{"compound": "monoclinic hafnium oxide", "space_group": "P2_1/c", "system": "Al-S pair (Al(Hf)–S(O)), most stable configuration of each charge state", "method": "HSE06", "remark": "its two charges lie on unlike sites or axes; not checked against measurements", "thermodynamic transition level ε(+3/-1) relative to the valence band maximum at a hydrostatic volumetric strain of -1.5% [eV]": 2.441, "thermodynamic transition level ε(+3/-1) relative to the valence band maximum at a hydrostatic volumetric strain of +1.5% [eV]": 2.366, "ε(+3/-1) − E_VBM at -2% biaxial (001) strain [eV]": 2.398, "ε(+3/-1) − E_VBM at +2% biaxial (001) strain [eV]": 2.415, "defect level E(+3/-1) − Ev, uniaxially stressed along [100] to -1% strain [eV]": 2.428, "defect level E(+3/-1) − Ev, uniaxially stressed along [100] to +1% strain [eV]": 2.366}
{"compound": "P-for-Ru substitution in amorphous Ru80P20", "system": "mean of the per-site values", "method": "r2SCAN", "remark": "a learned potential made the glass", "Bader effective charge of P, positive for electron loss [e]": -0.20, "V_Bader(P) [Å3]": 12.9, "P magmom [μB]": 0, "NN distance around P [Å]": 2.34}
{"compound": "surface-hydroxylated α-Al2O3(0001) with bridge-bonded OH at an areal density of 15.3 nm⁻²", "system": "band of the bend of OH bonded to two Al (mixed with the bend of OH bonded to two Al and Ti; the 2nd highest in wavenumber of 3 such; one mode per cell) at the reacting site after the step O-SiMe3* + TiCl4 → O-TiCl3* + SiMe3Cl (earlier: SiMe3(NMe2) binds at O-H and loses NMe2 as HNMe2), 1.4 nm² surface cell", "method": "PBEsol", "remark": "not checked against measurements; the product may have lower forms; less sure, as it couples to atoms that were held", "integrated IR absorption intensity per cell, polarised along the surface normal [km/mol]": 24}
{"compound": "amorphous In-Zn oxide (In:Zn = 1:2)", "system": "metal with a share of the trapped electrons at an O vacancy (charge 0)", "method": "HSE06 on r²SCAN geometries", "remark": "such values missed their lab check, which had only other elements; a learned potential made the glass; some sites may ionize in a larger cell; some sites aren't minima in HSE06; some sites include a lasting rearrangement of the glass", "mean magnitude of the ¹¹⁵In quadrupolar coupling constant C_Q over the 5 sites coordinated by 5 O [MHz]": 157}
{"compound": "dititanium nitride", "space_group": "P4_2/mnm", "system": "Ga-for-Ti substitution, chemical-potential range limited by precipitation of the pure elements or by vacancies forming spontaneously, without other compounds as competing phases", "method": "PBEsol on r²SCAN geometries", "remark": "not checked against measurements", "solution energy of Ga under Ti-rich conditions, relative to bulk Ga [eV]": 3.10, "solution energy of Ga under N-rich conditions, relative to bulk Ga [eV]": 0.89}
{"compound": "H-terminated Si(100)-(2×1) (one H per dimer atom)", "system": "surface Si atom (bonded to 2 Si, and to O and Cl of the adsorbate; 0.6 Å above the adsorbate-free surface's top heavy atom) beside intact adsorbed MoOCl4, surface coverage 0.85 nm⁻²", "method": "r²SCAN+rVV10", "remark": "partly dissociated, with a bond stretched by over 18%; at best metastable, as a reacted form is lower; a bond of the surface opens", "bond distance R(Si–Si) [Å]": 2.39, "interatomic distance of the Si-O bond (substrate to adsorbate) [Å]": 1.67, "interatomic distance of the Si-Cl bond (substrate to adsorbate) [Å]": 2.15}
{"compound": "lone Au ad-atom directly on InP(110), with no layer in between", "method": "transition-state theory on rev-vdW-DF2 with r²SCAN+rVV10's prefactor", "remark": "the same calculation in r2SCAN+rVV10 missed its lab check on barriers; only a scale, as the barrier is under 3 kT", "hopping rate per path in the easiest direction at 250 °C [s⁻¹]": 9.4e+10, "hopping rate per path in the easiest direction at 400 °C [s⁻¹]": 1.7e+11}
{"compound": "aluminum nitride", "system": "As-for-Al substitution, spin state with total moment 0 μB for defect charge +2 and 1 μB for defect charge +1", "method": "r2SCAN", "remark": "one charge is never the lowest (negative U)", "generalised configuration coordinate offset ΔQ between the +2 and +1 charge states [amu^½ Å]": 1.44, "maximum ionic displacement between the +2 and +1 charge states [Å]": 0.22}
{"compound": "amorphous SiO2 surface with OSiMe3 and OH coverages of 2.1 and 2.1 nm⁻², respectively", "system": "etch step (*O)3Si(OSi(CH3)3) + HF(g) + NH3(g) → (*O)3SiF + NH3(g) + Si(CH3)3(OH)(g) (HF replacing OSi(CH3)3, with NH3 as the proton's relay), surface Si with pre-reaction bonds to O of 1.59, 1.61, 1.65 and 1.65 Å, of which the 1.59 Å one breaks, lateral cell area 1.45 nm²", "method": "RPBE//r²SCAN+rVV10", "remark": "not checked against measurements; one patch of a glass that a learned potential made; one site of one small amorphous model", "combined adsorption energy E_ads of both molecules in the pre-reaction complex (negative if favourable) [eV]": -0.42, "ΣE(isolated products) − ΣE(isolated reactants) [eV]": -0.69, "adsorbed product complex energy with respect to the isolated reactants [eV]": -0.51, "E_des (both gaseous products together) [eV]": -0.18}
{"compound": "a-GaZnO (Ga:Zn = 5:1)", "system": "Ga atom (bonded to 5 O; 3.48 Å from the defect) at an O vacancy with one H 2.1 Å away (charge -1; as H on metal; the missing O was bonded to 3 Ga; the metals nearest to the vacant site are Ga at 1.5 Å, Ga at 1.7 Å, Ga at 2.5 Å, Ga at 3.5 Å and Zn at 3.5 Å)", "method": "r2SCAN", "remark": "such values missed their lab check; a learned potential made the glass; metals trap two of the electrons", "⁷¹Ga quadrupole coupling constant (C_Q) [MHz]": 15.5, "EFG asymmetry parameter η": 0.46}
{"compound": "a-InZnO (In:Zn = 2:1)", "system": "O atom (bonded to 4 In; 3.13 Å from the defect) at an O vacancy holding one H (charge +1; as H on metal; the missing O was bonded to 3 In; nearest metals In at 1.7 Å, In at 2.0 Å, In at 3.3 Å, Zn at 3.5 Å and In at 3.6 Å)", "method": "LAK on r²SCAN geometries", "remark": "such values missed their lab check; a learned potential made the glass; includes a lasting rearrangement of the glass", "¹⁷O C_Q [MHz]": 2.10}
{"compound": "wurtzite ZnO", "space_group": "P63mc", "system": "Ir on Zn's site, charge +2, spin 1/2, about Cs symmetry, nucleus: Ir with 5 O at 1.92 to 2.07 Å, part of the defect and with the most spin", "method": "PBEsol on HSE06 geometries", "remark": "transition-metal guests' couplings missed their lab check; sensitive to the k-mesh; rough, as it's sensitive to the k-mesh; the orbital term is left out, and may be large; the isotropic part lacks core polarization", "anisotropic ¹⁹³Ir hyperfine constant b (A∥ = a + 2b) [MHz]": -16.5}
{"compound": "OH/H-terminated Ge(100)-(2×1) (one of each per dimer, all OH on the same side of the dimer row)", "system": "band of the O-H stretch of weakly hydrogen-bonded OH bonded to Ge (one mode per cell) at the reacting site after the step O-H* + HfCl4 → O-HfCl3* + HCl, 1.3 nm² surface cell", "method": "rev-vdW-DF2", "remark": "the product may have lower forms", "⟨d⟩ of the stretching bonds [Å]": 0.983}
{"compound": "a-InGaO (In:Ga = 1:1)", "system": "O atom (bonded to 2 In and 1 Ga; 3.00 Å from the defect) at interstitial H (charge -1; as H on metal; nearest metals Ga at 1.7 Å, In at 1.8 Å, Ga at 2.7 Å, In at 3.1 Å and Ga at 3.3 Å)", "method": "r2SCAN", "remark": "not checked against measurements; a learned potential made the glass; usually not the lowest form at this charge; includes a lasting rearrangement of the glass; without the cell's charged background, about 0.2 eV higher per unit of positive charge; with the core hole its sign may differ", "initial-state O 1s core-level shift (CLS) from the mean O binding energy in the defect-free film [eV]": 0.18, "initial-state O 1s core-level binding energy shift relative to the same atom in the defect-free structure [eV]": 0.52}
{"compound": "the reaction Cu(P(CH3)3)(Cp)* → Cu(Cp)* + P(CH3)3* on Al/Cu-terminated η2-CuAl(001) (axes b < c < a)", "method": "harmonic transition-state theory on optB88-vdW//rev-vdW-DF2", "remark": "the same calculation in rev-vdW-DF2 missed its lab check on barriers", "log10 of the rate constant of the forward reaction in s⁻¹ at 200 °C": 11.4, "log10 of the rate constant of the forward reaction in s⁻¹ at 300 °C": 11.6, "log10 of the rate constant of the forward reaction in s⁻¹ at 400 °C": 11.7, "log10 of the backward rate constant in site⁻¹ s⁻¹ at 300 °C and unit coverages": 6.5, "log10 of the reaction probability per incident gas molecule at 300 °C": 0.0}
{"compound": "a-InZnO (In:Zn = 1:3)", "system": "O atom (bonded to 4 Zn; 3.78 Å from the defect) at an O vacancy with one H 4.1 Å away (charge -1; as H on metal; the missing O was bonded to 1 In and 3 Zn; the metals nearest to the vacant site are In at 1.4 Å, Zn at 1.8 Å, Zn at 2.1 Å, Zn at 2.7 Å and Zn at 3.3 Å)", "method": "HSE06 on r²SCAN geometries", "remark": "such values missed their lab check; a learned potential made the glass; it may ionize in a larger cell; metals trap two of the electrons, and in HSE06 such forms are almost never as stable as charge +1", "¹⁷O C_Q [MHz]": 3.42}
{"compound": "dicobalt silicide", "space_group": "Pnma", "system": "O atoms randomly occupying interstitial sites, 3.1 for every 100 sites of the host lattice, starting from ferromagnetic order, stationary atoms, mean over transport directions", "method": "r²SCAN + Kubo-Greenwood on PBEsol geometries", "remark": "not checked against measurements; may be somewhat high, as the method gives the perfect crystal a resistivity too; unreliable and perhaps mostly an artifact, as the method gives even the perfect crystal a sizable resistivity; the host has few or slow carriers, so it may be off severalfold; any ferromagnetism of this host is weak, and may not be real; this functional tends to overestimate metals' moments", "spin-up residual resistivity (spin parallel to the initial moments) [micro-ohm cm]": 230, "ρ0↓ (↓ = spin antiparallel to the starting moments) [micro-ohm cm]": 280}
{"compound": "bare Ru(0001)", "system": "band of the rock of CH3 bonded to N (mixed with the antisymmetric N-C stretch of CH3 bonded to N; the 3rd highest in wavenumber of 3 such; 2 modes per cell) at the reacting site before the step SiMe3* → SiMe2* + Me* (earlier: SiMe3(NMe2) dissociates at its bond to NMe2), 1.0 nm² cell", "method": "r²SCAN+rVV10", "remark": "such values missed their lab check in r2SCAN+rVV10", "ν̃_harm of the band's lowest-wavenumber component [1/cm]": 1040, "highest harmonic frequency in the band [1/cm]": 1066}
{"compound": "clean Ir(111)", "system": "band of the symmetric Ir-C stretch of CH bonded to two C and Ir (one mode per cell) at the reacting site after the step RuCp2 → Ru(C5H5)* + C5H5*, 1.0 nm² surface cell", "method": "r²SCAN+rVV10", "remark": "not checked against measurements; the product may have lower forms", "integrated IR absorption intensity per cell, polarised along the surface normal [km/mol]": 0.6}
{"compound": "InSb (F-43m) with Te on 6.25% of the Sb sites (9.0×10²⁰ cm⁻³)", "system": "periodic array of neutral dopants, at the undoped r2SCAN+rVV10 lattice, no spin-orbit coupling", "method": "r2SCAN", "remark": "not checked against measurements; the sampled k-points may miss some valleys", "Fermi level position with respect to the conduction band edge (EF − Ec) [eV]": 1.088}
{"compound": "a-GaZnO (Ga:Zn = 2:1)", "system": "O atom (bonded to 3 Ga; 2.79 Å from the defect) at interstitial H (charge -1; as H on metal; nearest metals Ga at 1.6 Å, Ga at 2.5 Å, Ga at 2.9 Å, Ga at 3.0 Å and Ga at 3.2 Å)", "method": "r2SCAN", "remark": "not checked against measurements; a learned potential made the glass; usually not the lowest form at this charge; without the cell's charged background, about 0.2 eV higher per unit of positive charge; with the core hole its sign may differ", "initial-state O 1s core-level shift (CLS) from the mean O binding energy in the defect-free film [eV]": 0.74, "initial-state O 1s core-level binding energy shift relative to the same atom in the defect-free structure [eV]": -0.08}
{"compound": "surface reaction SiH3N(CH3)2(a) → N(CH3)2(a) + SiH3(a) on (Sc,Si)-terminated ScSi(010) in the c < a < b axis convention", "method": "rev-vdW-DF2", "remark": "this method missed its lab check; the saddle has no imaginary mode on a rigid slab", "ETS − EIS, with the adsorbed reactant as initial state [eV]": 0.34, "ETS − E(gas-phase reactant) [eV]": -1.37}
{"compound": "a-InGaO (In:Ga = 1:5)", "system": "O atom (bonded to 1 In and 2 Ga; 2.77 Å from the defect) at interstitial H (charge -1; as H on metal; nearest metals Ga at 1.5 Å, Ga at 2.2 Å, Ga at 2.6 Å, Ga at 3.2 Å and Ga at 3.3 Å)", "method": "LAK on r²SCAN geometries", "remark": "such values missed their lab check; a learned potential made the glass; usually not the lowest form at this charge", "¹⁷O C_Q [MHz]": 4.50}
{"compound": "single C atom inserted into amorphous Ti35Al15N50", "system": "in one cell, at the highest saddle of the easiest endless path, with nearby atoms N 1.41, N 1.41, Ti 2.08, Ti 2.24, Ti 2.51 Å away", "method": "r2SCAN", "remark": "a learned potential made the glass", "Bader charge QB of carbon [e]": 0.20, "approximate partial atomic volume of carbon [Å3]": 3.8, "maximum host-atom displacement (N atom) [Å]": 1.08}